Calculated properties

When AlAuMn2 (#47) (ε_biax = -0.75% in the (001) plane) is calculated with PET-OMat-S (machine-learned potential), the elastic strain energy is 0.936 meV/atom and the average in-plane stress (tensile positive) is -1.355 GPa. When ordered In0.875Ga0.125As (#6) (ε_biax = -1.5% in the (001) plane) is calculated with DFT-LDA, the elastic strain energy is 4.991 meV/atom and the average in-plane stress (tensile positive) is -1.988 GPa. We ran SevenNet-0 (machine-learned potential) on rock salt scandium mononitride (ε_biax = +3% in the (001) plane) and found that its elastic strain energy is 19.17 meV/atom and its average in-plane stress (tensile positive) is 8.933 GPa. We ran PET-OMAD-S (machine-learned potential) on yttrium orthoaluminate (YAlO3) (#74) ([100] axis strained by -2.25%, remaining dimensions unchanged) and found that its elastic strain energy is 6.198 meV/atom and its uniaxial stress (tension positive) is -8.989 GPa. When ordered NiGe0.25Si0.75 (#38) (+1.5% (001) biaxial strain, out-of-plane dimension fixed) is calculated with GFN1-xTB (tight binding), the elastic strain energy is 3.380 meV/atom and the average in-plane stress (tensile positive) is 2.072 GPa. We ran MACE-MPA-0 (machine-learned potential) on PdRuMn6 (#187) (+1.5% (0001) biaxial strain, out-of-plane dimension fixed) and found that its elastic strain energy is 4.031 meV/atom and its average in-plane stress (tensile positive) is 3.303 GPa. When In2ScYN4 (#10) ([100] axis strained by +1%, remaining dimensions unchanged) is calculated with GGA-PBEsol, the elastic strain energy is 0.976 meV/atom and the uniaxial stress (tension positive) is 3.017 GPa. When Ga3AlAs3Sb (Cm) (+1.6% uniaxial strain along [001], other dimensions held) is calculated with PET-OMat-S (machine-learned potential), the elastic strain energy is 2.097 meV/atom and the uniaxial stress (tension positive) is 1.673 GPa. When ordered AlTa0.5Nb0.5O4 (#8) (ε_biax = -2% in the (001) plane) is calculated with GGA-PBE, the elastic strain energy is 8.159 meV/atom and the average in-plane stress (tensile positive) is -5.030 GPa. We ran PET-OMAD-S (machine-learned potential) on Sn3SeTe2 (#164) (ε_biax = -2.25% in the (0001) plane) and found that its elastic strain energy is 4.505 meV/atom and its average in-plane stress (tensile positive) is -1.067 GPa. When SnZrPb2O6 (#25) (-1.5% uniaxial strain parallel to [100]) is calculated with SevenNet-0 (machine-learned potential), the elastic strain energy is 2.022 meV/atom and the uniaxial stress (tension positive) is -2.926 GPa. When cubic perovskite cesium cadmium fluoride (#221) (ε_biax = -2.4% in the (001) plane) is calculated with GGA-PBEsol, the elastic strain energy is 8.811 meV/atom and the average in-plane stress (tensile positive) is -3.495 GPa.